LAK on r2SCAN geometries predicts that a Zn atom (bonded to 4 O at 1.90 to 2.06 Å) in InGaZnO$_{4}$ quenched into the amorphous state at 3 K ps⁻¹ (undefected host, quenched structure no. 5) (remark: such values missed their lab check; a learned potential made the glass) has a ⁶⁷Zn NQCC (C_Q) of -17.3 MHz. HSE06 on r2SCAN geometries gives a Zn atom (bonded to 4 O at 1.97 to 2.01 Å) in In-Ga-Zn oxide (amorphous, 2:1:1 metal atomic ratio) (undefected host, quenched structure no. 5) (remark: such values missed their lab check; a learned potential made the glass) a ⁶⁷Zn NQCC (C_Q) of -10.1 MHz. r2SCAN gives a Zn atom (bonded to 3 O; to 4 O without the defect; 2.56 Å from the defect) at an O vacancy (charge 0; the missing O was bonded to 2 In and 2 Zn; nearest metals In at 1.7 Å, Zn at 2.2 Å, In at 2.4 Å, Zn at 2.6 Å and Zn at 3.3 Å) in amorphous oxide of In and Zn in the atomic ratio 2:1 (remark: such values missed their lab check; a learned potential made the glass) a ⁶⁷Zn NQCC (C_Q) of 53.9 MHz and an electric-field-gradient (EFG) asymmetry η of 0.30. HSE06 on r2SCAN geometries gives a Zn atom (bonded to 4 O; 3.64 Å from the defect) at interstitial H (charge +1; as a hydroxyl; nearest metals Zn at 2.6 Å, Zn at 2.6 Å, In at 2.6 Å, Zn at 2.8 Å and Zn at 2.8 Å) in amorphous In-Ga-Zn oxide (In:Ga:Zn = 5:1:6) (remark: such values missed their lab check; a learned potential made the glass; includes a lasting rearrangement of the glass) a ⁶⁷Zn NQCC (C_Q) of 20.8 MHz. r2SCAN predicts that a Zn atom (bonded to 4 O; 2.87 Å from the defect) at an O vacancy holding two H (charge +2; as one H on metal and a hydroxyl; the missing O was bonded to 1 Ga and 2 Zn; nearest metals Ga at 1.8 Å, Zn at 1.9 Å, Zn at 2.9 Å, Ga at 3.3 Å and Zn at 3.4 Å) in In-Ga-Zn oxide (amorphous, 1:1:4 metal atomic ratio) (remark: such values missed their lab check; a learned potential made the glass; the sign means little, as η is near 1) has a ⁶⁷Zn NQCC (C_Q) of 36.2 MHz and an electric-field-gradient (EFG) asymmetry η of 0.93. r2SCAN predicts that a Zn atom (bonded to 4 O; 2.54 Å from the defect) at interstitial H (charge -1; as a hydroxyl; nearest metals Zn at 2.3 Å, Zn at 2.3 Å, Zn at 2.5 Å, In at 2.7 Å and In at 3.1 Å) in In-Ga-Zn oxide (amorphous, 4:2:3 metal atomic ratio) (remark: such values missed their lab check; a learned potential made the glass; it may ionize in a larger cell; metals trap two of the electrons, and in HSE06 such forms are almost never as stable as charge +1; the sign means little, as η is near 1) has a ⁶⁷Zn NQCC (C_Q) of -25.7 MHz and an electric-field-gradient (EFG) asymmetry η of 0.90. r2SCAN predicts that a Zn atom (bonded to 4 O; 3.95 Å from the defect) at an O vacancy (charge 0; the missing O was bonded to 1 In, 1 Ga and 2 Zn; nearest metals Zn at 1.6 Å, In at 1.9 Å, Zn at 2.3 Å, Ga at 2.5 Å and Zn at 3.2 Å) in In-Ga-Zn oxide (amorphous, 1:1:2 metal atomic ratio) (remark: such values missed their lab check; a learned potential made the glass; it may ionize in a larger cell; includes a lasting rearrangement of the glass) has a ⁶⁷Zn NQCC (C_Q) of 33.9 MHz and an electric-field-gradient (EFG) asymmetry η of 0.89. r2SCAN gives a Zn atom (bonded to 3 O; to 4 O without the defect; 1.77 Å from the defect) at an O vacancy (charge 0; the missing O was bonded to 2 In, 1 Ga and 1 Zn; nearest metals Zn at 1.8 Å, In at 1.8 Å, Ga at 2.3 Å, In at 2.6 Å and Zn at 3.3 Å) in In-Ga-Zn oxide (amorphous, 1:3:6 metal atomic ratio) (remark: such values missed their lab check; a learned potential made the glass; it may ionize in a larger cell) a ⁶⁷Zn NQCC (C_Q) of 34.7 MHz and an electric-field-gradient (EFG) asymmetry η of 0.54.